DFT results

- gas-phase dissociative ionization e⁻ + Sn(dmae)2 → Sn(dmae)⁺ + dmae + 2 e⁻, dmae: 2-dimethylaminoethoxo: ωB97M-V//ωB97X-D3(BJ) (remark: not checked against measurements) thermochemical threshold at 0 K 9.47 eV
- β-Si3N4(0001) with 6.0 NH2 and 6.0 NH per nm², band of the scissor of NH2 bonded to Si (3 modes per cell) at the reacting site after the step N-H* + HfBr4 → N-HfBr3* + HBr, 1.5 nm² cell: PBEsol (remark: not checked against measurements; the product may have lower forms) IR band intensity per simulation cell (electric field along the surface normal) 58 km/mol